Q: What does PBE+D3(BJ) give for KYScTaO<sub>6</sub> in P4mm?
A: The formation energy per atom is -3.10 eV/atom.

Task: estimate the PBEsol result for KIn<sub>2</sub>Ga in F-43m.
Answer: formation energy per atom 0.02 eV/atom

Q: What does PBE+D3(BJ) give for Mo<sub>2</sub>S<sub>3</sub>Se in P2/m?
A: The formation energy per atom is -0.93 eV/atom.

Q: What does optB88-vdW give for YAlO3 in R-3c?
A: The formation energy per atom is -3.70 eV/atom.
Experiment gives YAlO3 (perovskite, Pnma) a formation enthalpy of -1813.4 kJ/mol, or -3.7589 eV/atom (298 K).